{"formula": "Ta-Ni-Ru compound Ta2NiRu", "sg": "Fm-3m", "xc": "r2SCAN meta-GGA", "volume per atom [A^3/atom]": 15.1}
{"formula": "orthorhombic SiS2(010) covered by cubic CeO2(110)", "xc": "r2SCAN+rVV10 with HSE06 band edges", "valence band offset of CeO2 with respect to SiS2 [eV]": 0.580, "conduction band offset of CeO2 with respect to SiS2 [eV]": 0.181}
{"formula": "rhombohedral InSe(0001) with a hexagonal GaS(0001) overlayer", "xc": "r2SCAN+rVV10", "ideal work of separation (W_sep) [J/m^2]": 0.207, "closest atomic contact across the interface [Å]": 3.56, "interfacial dipole shift [eV]": -0.0554}
{"formula": "Hf3TaO", "sg": "Pm-3m", "case": "(211) surface", "xc": "r2SCAN meta-GGA", "surface energy per unit area [J/m^2]": 2.22}
{"formula": "ZrMoAl6", "sg": "P4/mmm", "xc": "GGA-PBEsol", "formation energy from the elements [eV atom⁻¹]": -0.38}
{"formula": "SiO2 with an AuPt overlayer", "xc": "r2SCAN with HSE06 band edges", "remark": "a learned potential made the glass; doubtful", "ΦBp [eV]": 4.20}
{"formula": "sulvanite-type Cu3VSe4(100) covered by cubic RbF(100)", "xc": "r2SCAN+rVV10 with HSE06 band edges", "valence band offset of RbF with respect to Cu3VSe4 [eV]": -3.13, "conduction band offset of RbF with respect to Cu3VSe4 [eV]": 2.91}
{"formula": "P4/nmm BaHI(001) on P3221 SiO2(10-11), fit 2", "xc": "r2SCAN+rVV10", "closest atomic contact across the interface [Å]": 2.46}
{"formula": "BaSnO3–PbTiO3 heterointerface on PrScO3(001)", "xc": "a dielectric-dependent hybrid + SOC", "remark": "this method failed a lab check: barrier for electrons", "conduction band offset of PbTiO3 with respect to BaSnO3 [eV]": 0.402}
{"formula": "ordered InBr0.5Cl0.5", "sg": "Pmc2_1", "xc": "HSE06 hybrid DFT", "hole density-of-states effective mass (HSE06) [m_e]": 0.80, "valence band complexity factor Nv*K* from HSE06": 1.7, "smallest principal hole effective mass (HSE06) [m_e]": 0.37, "HSE06-calculated hole mass mh along the highest-mass direction [m_e]": 3.34, "HSE06 minimum direct VB1–VB2 splitting near the VBM [eV]": 0.35, "assured valence-band Fermi surface complexity factor Nv*K* from HSE06": 1.7}
{"formula": "tetragonal Ba2SnO4(001) with an orthorhombic PdSi(011) overlayer", "xc": "r2SCAN+rVV10", "remark": "this method failed a lab check: work of separation", "ideal work of separation (W_sep) [J/m^2]": 1.31}
{"formula": "GaAs/Al0.3125Ga0.6875As0.9375Sb0.0625 on GaAs(001)", "xc": "HSE06 + SOC", "conduction band offset of Al0.3125Ga0.6875As0.9375Sb0.0625 with respect to GaAs [eV]": 0.202, "valence band offset of GaAs with respect to Al0.3125Ga0.6875As0.9375Sb0.0625 [eV]": 0.0505, "calculated band gap Eg of GaAs [eV]": 1.30, "calculated band gap Eg of Al0.3125Ga0.6875As0.9375Sb0.0625 [eV]": 1.56}
{"formula": "orthorhombic perovskite GdGaO3(110) with a hexagonal Ru(0001) overlayer", "xc": "r2SCAN+rVV10 with HSE06 band edges", "remark": "this method failed a lab check: a barrier's change between two metals on one substrate; 4f levels left out", "ΦBn [eV]": 2.84, "ΦBp [eV]": 2.98}
{"formula": "MoTeSe on ZrSSe", "xc": "r2SCAN+rVV10", "interlayer adhesion energy [meV Å⁻²]": 15.6, "d_int [Å]": 3.48, "dipole-induced potential step at the interface [eV]": -0.0769}
{"formula": "Mg-Pd compound MgPd2", "sg": "I4/mmm", "case": "(101) facet", "xc": "r2SCAN meta-GGA", "surface energy per unit area [J/m^2]": 1.48}
{"formula": "C6 Ge3 Ta5 Ti2 V2", "sg": "P6_3/mmc", "xc": "r2SCAN meta-GGA", "magnetic moment per atom [Bohr magnetons per atom]": 0.00}
{"formula": "hexagonal Tm(0001) with a cubic TaC(100) overlayer", "xc": "r2SCAN+rVV10", "ideal work of separation (W_sep) [J/m^2]": 3.16, "closest atomic contact across the interface [Å]": 2.39, "junction contact potential [eV]": 0.172}
{"formula": "I4/mmm In(110) on P42/mnm MgSb2O6(100), fit 2", "xc": "r2SCAN+rVV10 with HSE06 band edges", "remark": "this method failed a lab check: a barrier's change between two metals on one substrate", "ΦBn [eV]": 0.0730, "ΦBp [eV]": 3.20}
{"formula": "SiC(110) [F-43m] with a cubic C(110) overlayer", "xc": "r2SCAN+rVV10", "closest atomic contact across the interface [Å]": 1.54}
{"formula": "Fm-3m Au(100) on Fm-3m Li3Sb(100)", "xc": "r2SCAN+rVV10", "remark": "this method failed a lab check: work of separation", "ideal work of separation (W_sep) [J/m^2]": 1.85}
{"formula": "hexagonal Be(0001) with a cubic TiN(100) overlayer", "xc": "r2SCAN+rVV10", "ideal work of separation (W_sep) [J/m^2]": 1.61, "closest atomic contact across the interface [Å]": 1.74, "junction contact potential [eV]": -2.58}
{"formula": "InxGa1−xN (x = 0.25)–InxAl1−xN (x = 0.0625) heterointerface on In0.08Ga0.92N(0001)", "xc": "HSE06 + SOC", "conduction band offset of In0.0625Al0.9375N with respect to In0.25Ga0.75N [eV]": 1.60, "calculated band gap Eg of In0.25Ga0.75N [eV]": 2.30, "calculated band gap Eg of In0.0625Al0.9375N [eV]": 4.55}
{"formula": "trigonal MgAl2C2(0001) covered by trigonal CaMg2N2(0001)", "xc": "r2SCAN+rVV10 with HSE06 band edges", "valence band offset of CaMg2N2 with respect to MgAl2C2 [eV]": -1.02, "conduction band offset of CaMg2N2 with respect to MgAl2C2 [eV]": -0.245}
{"formula": "orthorhombic ScAlN2(110) [wurtzite (10-10)] covered by cubic BAs(110)", "xc": "r2SCAN+rVV10 with HSE06 band edges", "valence band offset of BAs with respect to ScAlN2 [eV]": 2.56, "conduction band offset of BAs with respect to ScAlN2 [eV]": 0.105}